Computed values

crystal & case & method & remark & segregation energy from a substitutional site in bulk Mo (negative if bound) (most stable site) [eV] \\
\hline
Sb segregated at the Σ9 (114)[1$\bar{1}$0] symmetric tilt grain boundary in bcc Mo & 1 solute atom per 0.84 nm² & DFT-r2SCAN & this method missed its lab check & -1.09 \\